[r2SCAN on HSE06 geometries] wurtzite gallium nitride, nearest-neighbor Mn_Ga–V_N pair, charge +2, spin 3/2, about Cs symmetry, nucleus: Ga with 4 N at 1.93 to 1.95 Å, 3.24 Å from the atom with the most spin, mean of 2 alike (remark: may be spin-contaminated; the isotropic part lacks core polarization; in a test radical the isotropic part was over 25% off the all-electron value): A_iso(⁶⁹Ga) = 27.4 MHz, ⁶⁹Ga anisotropic hyperfine parameter b (A∥ = a + 2b) = 1.91 MHz
[HSE06] β-gallium oxide, nearest-neighbor Ca_Ga–Cl_O pair, charge +2, spin 1, on the Ga site with 4 O at a mean 1.84 Å and the O site with 3 Ga at a mean 1.91 Å, about C1 symmetry, nucleus: Ga with 4 O at 1.81 to 1.89 Å, 1.89 Å from the atom with the most spin (remark: the isotropic part lacks core polarization): A_iso(⁶⁹Ga) = -30.9 MHz, ⁶⁹Ga anisotropic hyperfine parameter b (A∥ = a + 2b) = -0.62 MHz
[HSE06] zinc blende gallium phosphide, nearest-neighbor Te_P–V_P pair, charge +1, spin 1/2, about C1 symmetry, nucleus: Ga with 2 P at 2.41 to 2.43 Å, 1 Ga at 2.70 Å and 1 Te at 2.89 Å, 3.46 Å from the atom with the most spin (remark: this charge is never the stable one; the isotropic part lacks core polarization): A_iso(⁶⁹Ga) = 169 MHz, ⁶⁹Ga anisotropic hyperfine parameter b (A∥ = a + 2b) = 18.4 MHz